1. monoclinic AsP3Se6 [Cm]: HSE06+D3 (remark: doubtful: the cell and its end members may not have kept one structure) energy of mixing from P2Se3 and As2Se3 in the C2/m structure 6.817 meV/atom